DFT results

RbMgAuSe$_2$ [Cmme]; r²SCAN+rVV10; rms displacement along one axis at 0 K (Rb): 0.060 Å; rms displacement along one axis at 0 K (Mg): 0.064 Å; rms displacement along one axis at 0 K (Au): 0.045 Å; rms displacement along one axis at 0 K (Se): 0.049 Å
Lu$_{15}$ScO$_{24}$ [C2]; r2SCAN; rms displacement along one axis at 0 K (Lu): 0.028 Å; rms displacement along one axis at 0 K (Sc): 0.039 Å; rms displacement along one axis at 0 K (O): 0.053 Å
NiGa(BO$_3$)$_2$ [P-1]; r²SCAN+U; rms displacement along one axis at 0 K (Ni): 0.034 Å; rms displacement along one axis at 0 K (Ga): 0.036 Å; rms displacement along one axis at 0 K (B): 0.050 Å; rms displacement along one axis at 0 K (O): 0.051 Å
La$_3$YFe$_4$O$_{12}$ [Pm]; r²SCAN+U; rms displacement along one axis at 0 K (La): 0.033 Å; rms displacement along one axis at 0 K (Y): 0.038 Å; rms displacement along one axis at 0 K (Fe): 0.038 Å; rms displacement along one axis at 0 K (O): 0.057 Å
Ge$_2$SiAs$_3$ [C2/m]; r²SCAN+rVV10; rms displacement along one axis at 0 K (Ge): 0.042 Å; rms displacement along one axis at 0 K (Si): 0.050 Å; rms displacement along one axis at 0 K (As): 0.043 Å
SrRh2Ge2 [I4/mmm]; r2SCAN; rms displacement along one axis at 0 K (Sr): 0.041 Å; rms displacement along one axis at 0 K (Rh): 0.035 Å; rms displacement along one axis at 0 K (Ge): 0.039 Å
CaNb$_3$O$_6$ [Immm]; r2SCAN; rms displacement along one axis at 0 K (Ca): 0.048 Å; rms displacement along one axis at 0 K (Nb): 0.031 Å; rms displacement along one axis at 0 K (O): 0.054 Å
CuPdO$_2$ [Pmna]; r2SCAN; rms displacement along one axis at 0 K (Cu): 0.040 Å; rms displacement along one axis at 0 K (Pd): 0.033 Å; rms displacement along one axis at 0 K (O): 0.051 Å
mayenite electride (Ca$_6$Al$_7$O$_{16}$); r2SCAN; rms displacement along one axis at 0 K (Ca): 0.048 Å; rms displacement along one axis at 0 K (Al): 0.043 Å; rms displacement along one axis at 0 K (O): 0.058 Å
PtIn2 [Fm-3m]; r2SCAN; rms displacement along one axis at 0 K (Pt): 0.033 Å; rms displacement along one axis at 0 K (In): 0.038 Å
Zr$_3$Pd$_4$Bi$_2$Sb$_2$ [I-42m]; r2SCAN; rms displacement along one axis at 0 K (Zr): 0.036 Å; rms displacement along one axis at 0 K (Pd): 0.037 Å; rms displacement along one axis at 0 K (Bi): 0.031 Å; rms displacement along one axis at 0 K (Sb): 0.036 Å
Rb$_2$YBiSe$_4$ [P2/m]; r²SCAN+rVV10; rms displacement along one axis at 0 K (Rb): 0.052 Å; rms displacement along one axis at 0 K (Y): 0.042 Å; rms displacement along one axis at 0 K (Bi): 0.037 Å; rms displacement along one axis at 0 K (Se): 0.044 Å